Pb$_3$Zn$_4$S$_7$ (space group No. 8) / hybrid DFT (HSE06) / calculated band gap: 1.8 eV
NbMo$_5$W$_3$ (space group No. 44) / PET-OMat-S (machine-learned potential) (remark: without LO-TO splitting) / highest Γ-point phonon frequency: 267 cm^-1
Sn$_2$Cd$_2$Se$_3$Te (space group No. 12), at 1 GPa / DFT (r2SCAN) / average volume per atom: 26 Å^3/atom
Ba2Ag4CuGe3 (space group P-4m2) / DFT-PBEsol (remark: doubtful) / mean density of states in a window of roughly ±0.2 eV centred on E$_F$: 0.420 states/eV per atom
SnZrO$_3$ (space group No. 38) / hybrid DFT (HSE06) / lattice constant a: 4.065 Å / b lattice parameter: 5.898 Å / c-axis length: 6.035 Å / theoretical density: 5.919 g/cc / average nearest-neighbor distance ⟨d$_{NN}$⟩: 2.043 Å / minimum first-shell coordination distance d$_{min}$ of O: 2.001 Å
Ta6Te3S (space group Amm2) / r²SCAN+D3(BJ) / average volume per atom: 21 Å^3/atom
Li$_3$RhH$_6$ (space group No. 12) / DD-r²SCANH / calculated band gap: 4.9 eV
Al2NAs (space group Pmma) / DFT (LDA) / mean density of states in a window of roughly ±0.2 eV centred on E$_F$: 0.021 states/eV per atom
C$_{22}$H$_{24}$Se$_4$ (space group No. 2) / HSE06+D3(BJ) / calculated minimum direct energy gap: 2.222 eV / orientationally averaged effective hole mass (harmonic average): 1.615 m_e
Ta8Co (space group I4/mmm), -2% biaxial strain in the (001) plane / hybrid DFT (HSE06) / average volume per atom: 17 Å^3/atom
La2Sn2O7 (space group Fd-3m), -3% uniaxial strain along [001] / WC / orientationally averaged effective hole mass (harmonic average): 0.980 m_e
Co$_4$Ni$_3$Ga (space group No. 139) / DFT-PBEsol / magnetization M: 0.9 μB/atom